Calculated properties

compound, symmetry, case, method, result
Fe2Pd6Cu, Fmmm, "(001) face, t_film = 11.6 Å", DFT-PBEsol, surface energy σ 2.01 J m-2
In3Ga5As7Sb, Pm, -, DFT-PBEsol, volume per atom 25.6 Å³ per atom
MnRhPt6, I4/mmm, "Ag substituting for Rh, 1 in 4", OFR2, average DOS within approximately ±0.4 eV of the Fermi level 1.072 states/eV per atom; largest atomic spin magnetic moment 3.962 μB
TiPd2, I4/mmm, "Ga substituting for Pd, 1 in 18", DFT (r2SCAN), length of lattice vector a 3.268 angstrom; c 8.545 angstrom; mean distance between the dopant and its 14 nearest neighbours 2.880 angstrom; per-atom volume change ΔV/V0 -0.088 %